We ran SCAN on neutral carbon in an interstitial position (C_i) in niobium(II) sulfide (P-3m1, #164) (supercell of 36 atoms, under niobium-rich conditions) (remark: doubtful: it includes the strain energy of another functional's geometry) and found that its ΔEf is 2.53 eV. When neutral scandium on the gallium site (ScGa) in ScGaN2 (R-3m, #166) (28-atom simulation cell, with respect to the elemental phases) is calculated with PBEsol, the ΔEf is -3.47 eV. When a neutral Hf vacancy in HfCl4 (P-1) (30-atom cell, Cl-rich) is calculated with LDA (remark: doubtful: it includes the strain energy of another functional's geometry), the ΔEf is -0.60 eV. When neutral tungsten on the selenium site (WSe) (site 2 of 4) in WSSe (P3m1, #156) (36-atom simulation cell, with respect to the elemental phases) is calculated with rev-vdW-DF2, the ΔEf is 5.50 eV.